DFT results

When BaCuN (space group C2/c) is calculated with HSE06, the calculated band gap is 0.5 eV. We ran HSE06 on YBiO2Br2 (space group Pmma) and found that its calculated band gap is 4.4 eV. We ran DD-r²SCANH with spin-orbit coupling on CuBeGaCl6 (space group Cc) and found that its calculated band gap is 6.8 eV. We ran r2SCAN on Ba2MnNbO6 (space group I4/mmm) and found that its calculated band gap is 0.8 eV. When YBr2F (space group P63/mmc) is calculated with HSE06, the calculated band gap is 5.0 eV. When thenardite (Na2SO4) is calculated with r2SCAN, the calculated band gap is 5.9 eV. We ran HSE06 on TlZn2TaO6 (space group R3) and found that its calculated band gap is 3.4 eV. We ran DD-r²SCANH with spin-orbit coupling on NaNbF6 (space group R-3) and found that its calculated band gap is 12.0 eV. We ran HSE06 on Na2MgZnH6 (space group R-3) and found that its calculated band gap is 2.2 eV. We ran HSE06 on antiperovskite Li3OI and found that its calculated band gap is 5.3 eV. We ran HSE06 on InSnO2(BO3) (space group Cmc21) and found that its calculated band gap is 3.5 eV. When CuSbI (space group P-3m1) is calculated with HSE06, the calculated band gap is 1.6 eV. We ran HSE06 on Ca2AsCl (space group R-3m) and found that its calculated band gap is 2.0 eV. When BaScPt2 (space group P21/m) is calculated with r2SCAN, the calculated band gap is 0.0 eV. We ran HSE06 on Ba3In2O5Cl2 (space group I4/mmm) and found that its calculated band gap is 2.9 eV. We ran HSE06 on SrAs4 (space group P41212) and found that its calculated band gap is 1.6 eV.